bare monoclinic HfO2(001), F atom (bonded to S, and to Hf of the surface) of intact adsorbed SF6, coverage 0.95 per nm² | HSE06 ΔSCF on r2SCAN+rVV10 geometries (remark: its lab check passed, but had no case like this; the surface is metastable, as it has a lower form) | BE(F 1s) relative to E_vac of the surface prior to adsorption (single-line experimental calibration): 694.34 eV